Simulation summary

## monoclinic cadmium nitride (CdN3) (P21/c)
vdW-DF-cx results
computed minimum direct band gap: 0.916 eV

## monoclinic PdTeI2 (P21/m)
DFT (LDA) results
remark: doubtful: this method may have relaxed the cell to another structure than the given one
cell volume per atom: 28.8 Å³ per atom

## monoclinic magnesium tin sulfide (MgSnS3) (C2/c)
DFT-HSE06 results
computed minimum direct band gap: 2.133 eV

## monoclinic BiSr4SbBr2 (P21/m)
HSEsol results
computed minimum direct band gap: 1.227 eV

## trigonal Al2Ga4As3Sb3 (P3m1), +3% biaxial strain in the (0001) plane
PBEsol+D3(BJ) results
computed VBM–CBM gap: 0.00 eV

## monoclinic Ni-Ag-In compound Ni3Ag2In (C2), at 10 GPa
DFT-HSE06 results
computed VBM–CBM gap: 0.00 eV

## tetragonal Ba-Mg-In compound BaMgIn3 (I-4m2), +0.75% uniaxial strain along [100]
DFT-HSE06 results
computed VBM–CBM gap: 0.00 eV

## tetragonal Nb-Co-Cu compound NbCo2Cu (I4/mmm), on the lattice of MoCo2Cu
optB86b-vdW results
density of states within about 0.2 eV of the Fermi energy: 0.921 states/eV per atom
average v_F: 2.795 10⁵ m/s
highest spin moment of any atom: 0.000 Bohr magnetons